DFT results

| Compound | Symmetry | Functional | Volume [Å³ per atom] |
|---|---|---|---|
| TlPt3P | #99 | PBEsol | 18 |